First-principles data

Compound; Space group; Functional; Result
V5IrPt4; P4/mmm; r2SCAN meta-GGA; ρ × λ (worst axis) 18.9 ×10⁻¹⁶ Ω m²
C11H11CdN3O8; P-1; r2SCAN+rVV10; energy separation ΔE to the next valence band 0.03 eV